Calculated properties

r²SCAN predicts that NbVMoRu (P4mm) has a mean Bader charge on niobium atoms of 0.89 e, a mean Bader charge on vanadium atoms of 0.87 e, a mean Bader charge on molybdenum atoms of -0.58 e and a mean Bader charge on ruthenium atoms of -1.19 e.
r²SCAN predicts that monoclinic CuAu4 (C2/m, monoclinic) has a mean Bader charge on copper atoms of 0.40 e and a mean Bader charge on gold atoms of -0.10 e.
r²SCAN predicts that Pd3PtAg3 (R-3) has an interband contribution to ε_2 at 0.5 eV of 93, an interband contribution to ε_2 at 0.75 eV of 58, an interband contribution to ε_2 at 1 eV of 40, an interband contribution to ε_2 at 1.25 eV of 33, an interband contribution to ε_2 at 1.5 eV of 27 and an interband contribution to ε_2 at 2 eV of 19.
r²SCAN predicts that orthorhombic YbSb2S4 (Pnma, orthorhombic) has a single-crystal elastic constant C44 of 18.2 GPa, a single-crystal elastic constant C55 of 18.2 GPa and a single-crystal elastic constant C66 of 20.4 GPa.
r²SCAN predicts that Ra2MgB6O12 (R-3) has a heat of formation of -2.84 eV atom⁻¹.
r²SCAN predicts that orthorhombic Zr2TaNbGe2 (Immm, orthorhombic) has a d_NN(Ta–Nb) of 2.74 angstrom, a d_NN(Ta–Ge) of 2.78 angstrom and a d_NN(Zr–Ge) of 2.81 angstrom.
r2SCAN+rVV10 gives C15H14N4O (P21) an effective mass of electrons of 5.80 m0.
r²SCAN gives tetragonal ordered CaMg0.75Zn0.25 (P4/mmm, tetragonal) a principal component of the electric field gradient at the zinc site of -0.11 ×10²¹ V/m², an asymmetry parameter η of the Zn EFG tensor of 0.00, a Zn quadrupolar coupling constant C_Q (absolute value) of 0.313 MHz and a highest zero-field quadrupole resonance frequency of the Zn nuclei of 0.094 MHz.
r²SCAN gives HfGaSi (Cmcm) a Si–Si nearest-neighbor distance of 2.50 angstrom, a Ga–Ga nearest-neighbor distance of 2.64 angstrom and a d_NN(Hf–Si) of 2.70 angstrom.
r²SCAN predicts that tetragonal SrMg8Ag4 (I4/mmm, tetragonal) (remark: metallic, and in good metals electrons carry most of the heat) has a Pugh's ductility index (B/G) of 2.54, a longitudinal sound velocity of 4.26 km s⁻¹, a transverse speed of sound of 2.16 km s⁻¹, a mean sound speed of 2.43 km s⁻¹, a θ_Debye of 260 K and a lower limit of lattice thermal conductivity of 0.62 W/(m·K).
r²SCAN predicts that L12 LuGa3 has a reflectivity (450 nm) of 73 %, a reflectivity (550 nm) of 70 %, a reflectivity (633 nm) of 69 % and a reflectivity (650 nm) of 69 %.
r²SCAN gives orthorhombic Y2AuIn3 (Pmm2, orthorhombic) a product of resistivity and electron mean free path along the least favourable axis of 23.4 ×10⁻¹⁶ Ω m² and a transport spin polarization of -5 %.
r²SCAN gives trigonal Hf3ZrSn2C2 (P3m1, trigonal) a d_NN(Hf–C) of 2.27 angstrom, a d_NN(Zr–C) of 2.32 angstrom and a d_NN(Hf–Sn) of 3.06 angstrom.
r²SCAN gives tetragonal PdPtCuAu (P4mm, tetragonal) a Fermi-level density of states of 0.59 per eV per atom.
r2SCAN shifted to the HSE06 gap+SOC predicts that orthorhombic BaCaPb (Pnma, orthorhombic) has a theoretical onset–gap separation (E_onset − E_gap) of 0.06 eV, an E_onset (direct absorption, α = 10/μm) of 1.12 eV, an α_dir(589 nm) of 54 per μm and a theoretical maximum power conversion efficiency of a 0.5 μm thick solar cell from direct absorption of 10.0 %.
r²SCAN gives cubic V6SiP (Pm-3, cubic) a volume-normalised absorption cross-section of a small spherical particle in water over 400–700 nm of 9.6 μm²/μm³ and a volume-normalised absorption cross-section of a small spherical particle in water over 700–1350 nm of 3.4 μm²/μm³.